- 2H-tungsten(IV) selenide, In dopant on a W site: DD-RSH-CAM (remark: this method missed its lab check) most positive stable charge 0.00 e, minimum stable charge state -2 e
- 3C-carborundum in #216, Na dopant on a C site: HSE most positive stable charge 3 e, minimum stable charge state 0.00 e
- rutile (titanium(IV) oxide), W dopant on a Ti site: HSE (remark: a further charge may be stable) most positive stable charge 2 e, minimum stable charge state 0.00 e
- zinc-blende indium monoantimonide in #216, Zn interstitial: r²SCAN+rVV10 with HSE06 band edges (remark: a lower state may be missing; a further charge may be stable; this method missed its lab check) most positive stable charge 2 e, minimum stable charge state 0.00 e
- α-quartz GeO2 in P3121, interstitial Ti: HSE (remark: a lower state may be missing; a further charge may be stable; this method missed its lab check) most positive stable charge 4 e, minimum stable charge state 0.00 e
- disilicon dinitride oxide in #36, Au dopant on a Si site: r²SCAN with HSE06 band edges (remark: a charge may not be stable; the carriers may be the host's own) most positive stable charge 2 e
- β-trisilicon tetranitride, O interstitial: r²SCAN with HSE06 band edges (remark: a lower state may be missing; a charge may not be stable; the carriers may be the host's own) most positive stable charge 1 e
- 2H-molybdenum(IV) selenide, Sb dopant on a Mo site: HSE (remark: this method missed its lab check) most positive stable charge 0.00 e
- wurtzite cadmium monosulfide in #186, B dopant on a S site: r²SCAN+rVV10 with HSE06 band edges (remark: a further charge may be stable) most positive stable charge 3 e, minimum stable charge state -1 e
- α-germanium(II) telluride in #160, Er dopant on a Ge site: r²SCAN+rVV10 with HSE06 band edges (remark: a further charge may be stable; this method missed its lab check) most positive stable charge 1 e, minimum stable charge state 0.00 e
- zinc-blende gallium monophosphide in #216, Ru interstitial: r²SCAN with HSE06 band edges (remark: a lower state may be missing; a further charge may be stable) most positive stable charge 2 e, minimum stable charge state -2 e
- ferroelectric lithium metatantalate in #161, As dopant on an O site: DD-RSH-CAM (remark: a further charge may be stable; this method missed its lab check) most positive stable charge 3 e, minimum stable charge state -1 e